{"compound": "junction of face-centered cubic iridium (111) with NiSi(010) in the MnP structure", "system": "listed from the bottom up, matched at 13:3 surface cells, strained by up to 2.6%, each crystal's close-packed rows turned from the last one's by 3°", "method": "DFT-r2SCAN", "remark": "this method missed its lab check; an idealized interface", "work of adhesion of NiSi on Ir [J/m^2]": 4.27}
{"compound": "hcp Ru(0001) / I4/mmm Al4Ca(100) junction", "system": "listed from the bottom up, matched at 29:4 surface cells, strained by up to 2.2%, each crystal's close-packed rows turned from the last one's by 9°", "method": "RPBE", "remark": "the same calculation in r2SCAN missed its lab check; an idealized interface", "work of adhesion of Al4Ca on Ru [J/m^2]": 2.86}
{"compound": "coherent interface of Cu(111) with two sheets of h-BN", "system": "matched at 1:1 surface cells, rotated by 0°, BN strained by 0.7% and 0.7%", "method": "RPBE+D4", "remark": "the same calculation in r2SCAN missed its lab check; an idealized interface", "adhesion work [J/m^2]": 0.75}
{"compound": "the Si-terminated fluorite CoSi2(111) / C54 TiSi2(001) junction", "system": "listed from the bottom up, matched at 7:4 surface cells, strained by up to 2.3%, each crystal's close-packed rows turned from the last one's by 10°, with a the shortest axis and c the longest", "method": "RPBE", "remark": "the same calculation in r2SCAN missed its lab check; an idealized interface", "TiSi2-on-CoSi2 work of adhesion [J/m^2]": 1.97}
{"compound": "rock-salt TiN(001) / hcp Ru(0001) junction", "system": "listed from the bottom up, matched at 11:16 surface cells, strained by up to 1.5%, each crystal's close-packed rows turned from the last one's by 4°", "method": "DFT-r2SCAN", "remark": "this method missed its lab check; an idealized interface; a lower structure may exist", "work of adhesion between TiN (bottom) and Ru (top) [J/m^2]": 2.05}
{"compound": "the Al-terminated θ-CuAl2(110) / one sheet of graphene / Al-terminated θ-CuAl2(110) junction", "system": "listed from the bottom up, matched at 1:4:1 surface cells, strained by up to 1.3%, each crystal's close-packed rows turned from the last one's by 28° then 28°, taking the sheet's zigzag rows", "method": "r2SCAN+rVV10", "remark": "the same calculation in r2SCAN missed its lab check; an idealized interface", "work of adhesion (between the graphene and the upper CuAl2) [J/m²]": 0.41}
{"compound": "coincidence interface of Cu(111) with N-terminated TiN(111)", "system": "matched at 4:3 surface cells, rotated by 30°, TiN strained by -2.4% and -2.4%", "method": "DFT-r2SCAN", "remark": "this method missed its lab check; an idealized interface", "adhesion work [J/m^2]": 2.07}
{"compound": "coincidence interface of tetragonal WSi2(110) with Ti-terminated TiN(111)", "system": "matched at 4:9 surface cells, rotated by 0.2°, TiN strained by 1.2% and 0.4%", "method": "r2SCAN+rVV10", "remark": "the same calculation in r2SCAN missed its lab check; an idealized interface; its electronic or magnetic state is unsure", "adhesion work [J/m^2]": 5.02}